Simulation summary

Q: What does two-component LDA, unrelaxed give for Heusler GaFeCo2 (vacancy: Co)?
A: The positron lifetime at the Co vacancy is 167 ps.